rev-vdW-DF2 predicts that the reaction Ni(acac)2(g) + 2 SiH3N(CH3)2(g) → NiSi2(s) + 2 CH3C(O)CHCCH2(g) + 2 CH3NCH2(g) + 3 H2(g) + 2 H2O(g) (acac: acetylacetonate) (remark: this method missed its lab check, putting depositions too far uphill) has an electronic reaction energy of 4.93 eV, a reaction free energy with each gas at 1 bar (200 °C) of 0.11 eV, a reaction free energy with each gas at 1 bar (300 °C) of -0.78 eV and a reaction free energy with each gas at 1 bar (400 °C) of -1.67 eV.
LAK on r2SCAN geometries predicts that an O atom (bonded to 3 Ga; 3.55 Å from the defect) at an O vacancy (charge 0; the missing O was bonded to 3 Ga; nearest metals Ga at 1.6 Å, Ga at 1.6 Å, Ga at 1.9 Å, Ga at 3.4 Å and Ga at 3.5 Å) in amorphous-phase Ga₂O₃ (remark: such values missed their lab check; a learned potential made the glass) has a quadrupole coupling C_Q of ¹⁷O of 5.07 MHz.
DFT (PBEsol) predicts that the W solute atom at the (111) surface of cubic Cu (Fm-3m) (unreconstructed vicinal (557), A-type steps, 12.4 Å terraces, W adatom attached to the step, one per 7.6 Å of step length) (remark: converged only to about 0.04 eV) has a change in the work function from the clean surface's of -0.14 eV.
r2SCAN+rVV10 gives HfO₂ with the monoclinic P21/c structure, Sm acceptors on 12.5% of the cation sublattice, O-site vacancies (3.12%) providing charge compensation (stress-free, Hf₂₈Sm₄O₆₂ SQS supercell, one configuration) a mean Born effective charge of Sm of 4.03 e, a mean Born effective charge of Hf of 5.08 e and a mean Born effective charge of O of -2.55 e.
r2SCAN+rVV10 gives the reaction O-H* + (O)2HfCl2* → (O)3HfCl* + HCl (later ligand exchange; following O-H* + HfCl4 → O-HfCl3* + HCl and then O-H* + O-HfCl3* → (O)2HfCl2* + HCl; the grafted Hf is bonded to two O and one OH of the surface) on amorphous SiO₂ with 4.1 OH groups per square nanometer (1.45 nm² supercell) (remark: not checked against measurements; one patch of a glass that a learned potential made) a reaction energy (to the separated products) of 1.32 eV, a reaction energy (to the adsorbed products, before desorption) of 0.66 eV and a desorption energy of the gaseous product of 0.65 eV.
r2SCAN+rVV10 gives HCl adsorbed on bare β-Si3N4(10-10) (coverage 0.76 per nm², intact) (remark: not checked against measurements; at best metastable, as a reacted form is lower in r2SCAN+rVV10) an adsorption energy (negative if bound) of -0.66 eV.
ωB97M-V//ωB97X-D3(BJ) predicts that the gas-phase dissociative electron attachment e⁻ + Hf(CF3)(OMe)3 → Hf(OMe)3 + CF3⁻ (remark: not checked against measurements) has a thermochemical threshold energy at 0 K of 1.80 eV.
r2SCAN+rVV10 predicts that rearranged bare monoclinic HfO₂(001) after adsorption of 5.7 HCl/nm² (1.05 nm² supercell) (remark: a rebuilt layer, which a real surface needn't reach; from a provisional projection) has a mean H-O ICOHP (added H bonded to 1 O) of -9.01 eV and a mean H-O bond order ICOBI (added H bonded to 1 O) of 0.74.
HSE06 on r2SCAN geometries predicts that an O atom (bonded to 2 In and 2 Ga; 3.39 Å from the defect) at an O vacancy holding one H (charge +1; as H on metal; the missing O was bonded to 1 In, 1 Ga and 1 Zn; nearest metals Zn at 1.7 Å, In at 2.1 Å, Ga at 2.5 Å, Ga at 3.0 Å and Zn at 3.6 Å) in amorphous InGaZnO_x (In/Ga/Zn molar ratio 2/1/1) (remark: such values missed their lab check; a learned potential made the glass; includes a lasting rearrangement of the glass) has a quadrupole coupling C_Q of ¹⁷O of -3.13 MHz.
r2SCAN+rVV10 with HSE06 band edges predicts that a Zn-on-W substitution in 2H-WS₂ (growth conditions chosen to minimise the dopant's formation energy, chemical potentials of -1.95 eV (Zn) and -2.74 eV (W) referenced to the elements) (remark: not checked against measurements) has a formation energy with Fermi level at valence band top (charge 0) of 4.27 eV.
LAK + defect scattering theory gives a Hf-on-Si substitution in cubic CoSi₂ (Fm-3m) (remark: not checked against measurements) a residual resistivity in the dilute limit of 12.8 μΩ cm per at.%.
transition-state theory on rev-vdW-DF2//r2SCAN+rVV10 predicts that the reaction O-H* + Ru(EtCp)2 → O-Ru(EtCp)* + EtCpH (Ru(EtCp)2 = bis(ethylcyclopentadienyl)ruthenium) at a full inhibitor layer of acetic acid (bound by AcOH + OH* → C2H3O2* + H2O; 4.1 per nm²), less one molecule per cell, on amorphous TiO₂ surface bearing 4.1 OH groups per nm² (10 Pa gas pressure, 1.46 nm² cell) (remark: not checked against measurements; one patch of a glass that a learned potential made; the separated products may be too high; with estimated vibrations) has a Arrhenius activation energy of desorption of the gaseous product (250 °C) of 1.83 eV and a log10 of the rate constant of desorption of the gaseous product in s⁻¹ (250 °C) of 0.7.